First-principles data

[DFT-PBE] In3Al2AsSb4 (Cm, No. 8), indium-site cadmium (Cd(In)) (site 2 of 3), substituted fraction x = 1/9 (remark: doubtful): substitution energy E_sub = 0.38 eV
[PBE+D3(BJ)] epsilon-indium(II) selenide, selenium-site bismuth (Bi(Se)) (site 2 of 2), substituted fraction x = 1/16: substitution energy E_sub = 2.00 eV
[DFT-PBEsol] orthorhombic osmium diboride, osmium-site iron (Fe(Os)), substituted fraction x = 1/8: substitution energy E_sub = -0.28 eV
[DFT-r2SCAN] HfSiC2 (R3m), Ga substituting for Si, 1 in 7: substitution energy E_sub = 1.61 eV